DFT results

hybrid DFT (HSE06) predicts that H-decorated O vacancy near the interface of amorphous HfO₂ on amorphous SiO₂ (5.5 Å into the amorphous SiO2 from interface 1) (remark: one site in one model; the passivant doesn't stay bonded at the defect; this method missed its lab check) has a transition level above valence band of amorphous HfO2 (+3/+1) of 0.71 eV.